Simulation summary

With r²SCAN, we obtain for MgTi3N4 in No. 221 a formation energy of -1.77 eV per atom.